Computed values

When Cd6MgZnS8 (cadmium magnesium zinc sulfide) (space group #6) is calculated with TASK, the calculated energy band gap is 2.93 eV.

When Pd4CdGa (space group P1) is calculated with DFT-HSE06, the calculated energy band gap is 0.00 eV.